Simulation summary

Compound  System  Theory  E$_{HOMO}$ [eV]  E(LUMO) (may correspond to a diffuse state) [eV]  Continuum solvation energy [kJ mol⁻¹]  Electric dipole moment [D]
aqueous [Zr(C6H10NO4)(OH)(H2O)2]  capped octahedral, singlet, ligand bound by 2 alcohol O, 1 amine N and 1 carboxyl O; ligand, in any protonation state: bicinate  ωB97M-V/SMD//B3LYP-D4 with no outer waters  -9.760  0.673  -162.5  12.05